When Ge on Si's site near the interface of SiO2 on Si0.5Ge0.5(001) strained to Si (a-SiO2 side, 3.0 Å from interface 1, site with 4 O nearest neighbors) is calculated with TASK (remark: one site in one model; shallow levels aren't counted), the stable charge state for EF from EV to EC in Si0.5Ge0.5 is 0.00 e.